Computed values

A (110)-oriented surface of La5AgZn4 (P4/mmm, #123) (t_film = 10.5 Å) was studied in DFT-PBEsol (remark: doubtful: the cells may differ in a second way, such as a distortion that only some of them made, so their differences needn't come from the stated change), where its surface energy equals 0.9 J/m².

Within DFT-PBEsol, a neutral Mg monovacancy (next to 3 S and 1 Se) in Mg2Cd2S3Se (Cm, #8) (32-atom host supercell) (remark: doubtful: the moment doesn't fit the electron count, so bands are partly filled on this k-mesh) is found to have a net spin moment of the cell of 1.69 μB and a largest spin moment on one atom of 0.342 μB.

Within hybrid DFT (HSE06), Zn substituting for Si in Ta2Si (I4/mcm, #140) (site fraction 1/8) is found to have a density of states within about 0.4 eV of the Fermi level of 0.436 states/eV per atom.

A (110)-oriented surface of Ti2Ni3Si4 (Cmce, #64) (t_film = 7.0 Å) was studied in DFT-PBEsol, where its surface energy equals 2.1 J/m².

A neutral O vacancy in Mn2O3 (Ia-3) (40-atom cell) was studied in r2SCAN+rVV10, where its net spin moment of the cell equals 64 μB and its largest spin moment on one atom equals 3.738 μB.

Within BEEF-vdW, Cd substituting for Ti in tetragonal SrTiO3 (site fraction 1/8) (remark: doubtful) is found to have a net spin moment of the cell of 0.432 μB and a largest spin moment on one atom of 0.030 μB.

Within DFT-PBEsol, Ti2Ni3Cu (P-3m1, #164) is found to have a bulk modulus of 184 GPa.

Within r2SCAN+SOC, a (100)-oriented surface of Pt3Cu4 (I4/mmm, #139) (t_film = 6.8 Å) (remark: doubtful: it includes the strain energy of another functional's geometry) is found to have a surface energy of 1.9 J/m².

Zn substituting for In in D019 Ti3In (P6_3/mmc, #194) (site fraction 1/6) was studied in DFT-PBEsol, where its substitution energy equals 0.4 eV.

La4Au2Ag3 (P-3m1) was studied in MS-PBEl, where its density of states within about 0.2 eV of the Fermi level equals 0.731 states/eV per atom.

A neutral Al monovacancy (site 5 of 5) in InGa2Al5N8 (P3m1, #156) (64-atom host supercell) was studied in DFT (r2SCAN) (remark: doubtful: the moment doesn't fit the electron count, so bands are partly filled on this k-mesh), where its theoretical widest gap near the Fermi level equals 0.859 eV and its theoretical gap between filled and empty levels equals 0.000 eV.

Zn2In2GaGe (P1, #1) was studied in SevenNet-l3i5 (machine-learned potential) (remark: doubtful: it relaxed to a cell whose proportions differ from the given one's by over 8%), where its volume equals 21 Å³ per atom.